According to LDA, F substituting for O (next to 2 Ru) in Ba2TaRuO6 (space group Cmmm) (1 in 18) has an electronic density of states near the Fermi level (within about 0.4 eV) of 0.263 states/eV per atom, a spin polarization P close to the Fermi level of -5.26 %, a total spin moment m_s of the cell of 1.895 Bohr magnetons and a maximum local spin moment of 0.704 Bohr magnetons.

According to TM, Nb4MoCN4 (space group P3m1) has an electronic density of states near the Fermi level (within about 0.4 eV) of 0.183 states/eV per atom.

According to r2SCAN, Lu substituting for Sr in Sr2VNbO6 (space group C2/m) (1 in 6) has a substitution energy E_sub of 0.07 eV.

According to LAK, ordered Ge0.375Sn0.625 (space group Fmm2) has an electronic density of states near the Fermi level (within about 0.4 eV) of 0.051 states/eV per atom.

At the optB88-vdW level, Ti4SiBi2 (space group I4/mcm) shows an electronic density of states near the Fermi level (within about 0.4 eV) of 1.036 states/eV per atom.

According to r2SCAN+SOC, Ti4Ag3 (space group I4/mmm) has an electronic density of states near the Fermi level (within about 0.4 eV) of 0.602 states/eV per atom.

According to HSE06, Sc4RhPd2Au (space group R-3m) has a calculated bandgap of 0.00 eV.

At the HSE06 level, the (100) facet of La2FeAlO6 (space group I4/m) (thickness t = 8.1 Å) (remark: not the ground state) shows a mean nearest-neighbor separation of 1.979 angstrom, a slab thickness between the outermost nuclei of 7.439 angstrom and a minimum distance between any two atoms of 1.810 angstrom.

At the LDA level, the (110) facet of NbCoNiAl (space group F-43m) (thickness t = 10.4 Å) (remark: doubtful) shows a vacuum work function of 4.59 eV.

At the PET-OMat-S (machine-learned potential) level, the (110) facet of CsKSiH6 (space group F-43m) (thickness t = 11.4 Å) shows a γ_surf of 0.12 J m⁻².

According to PET-OMat-S (machine-learned potential), Ge incorporated on the Al sublattice (site 2 of 2) in Al2B3As3Sb2 (space group C2) (1 out of 10) has a substitution energy E_sub of 1.06 eV.

According to LDA (VWN), ordered Mg0.75Hg0.25Te0.75Se0.25 (space group R3m) (remark: doubtful: it includes the strain energy of another functional's geometry) has an enthalpy of mixing ΔH_mix from the P-43m end members Mg3HgTe4 and Mg3HgSe4 of 9.216 meV/atom.